With hybrid DFT (HSE06), we obtain for Na₆VPS₈ (space group P-4) a net spin moment of 0.00 Bohr magnetons per atom.